crystal & symmetry & system & method & remark & defect formation enthalpy ΔH_f [eV] \\
\hline
CsLiMnTe2 & I-4m2 & neutral Li interstitial, 45-atom cell, from the pure elements & HSE06 hybrid DFT & not the ground state; doubtful: it includes the strain energy of another functional's geometry & 0.94 \\